1. quartz (O2Si) [P3221], Re replacing Si (ReSi), charge -1, spin 2, about C2 symmetry, nucleus: O with 1 Si at 1.58 Å and 1 Re at 1.97 Å, 1.97 Å from the atom with the most spin, mean of 2 alike: HSE06 (remark: the ground state is unsure) p-orbital spin population in the atom's PAW sphere 0.073 electrons